We ran transition-state theory on RPBE-D3(0) on r2SCAN+rVV10 geometries on an isolated xenon atom on freestanding graphene with a one-ring, six-atom nanopore whose 6 rim carbons are replaced by nitrogen (remark: not checked against measurements; rough, by a factor of ten or more; no tunnelling) and found that its log10 of the rate of crossing the barrier through the sheet in s⁻¹ (per opening, from the gas at 1 bar, 25 °C) is -36.1 and its log10 of the rate of crossing the barrier through the sheet in s⁻¹ (per opening, from the gas at 1 bar, 400 °C) is -12.8.
We ran ωB97X-D3(BJ) on the gas-phase H-atom attack on Ni(dmap)2 that leaves Ni(CH₃N(CH₂)CH₂CH(CH₃)O)(dmap) and releases H₂ (dmap: 1-dimethylamino-2-propoxide) and found that its C-H distance (reacting bond in the first reactant) is 1.10 Å, its C-H Mayer bond order (reacting bond in the first reactant) is 0.96, its Hirshfeld charge on the Ni in the first reactant is 0.17 e and its Hirshfeld charge on the C at the reaction site in the first reactant is -0.05 e.
When the reaction benzotriazole → C6H4N3* + H* (by N-H scission) on bare Mo(110) slab (surface cell area 1.12 nm²) is calculated with RPBE//r2SCAN+rVV10 (remark: not checked against measurements), the reaction energy (from the separated reactants to the adsorbed products, with the surface annealed) is -2.05 eV.
When gaseous Rh(NMe2) (name: (dimethylamido)rhodium) is calculated with CCSD(T)//ωB97X-D3(BJ) (remark: not checked against measurements; a ground state's spin is unsure), the adiabatic ionization energy is 6.83 eV.